First-principles data

Within optB88-vdW, ordered ScTe0.5Se1.5 (space group No. 1) (-4.5% (010) biaxial strain, out-of-plane dimension fixed) is found to have a calculated band gap of 0.00 eV.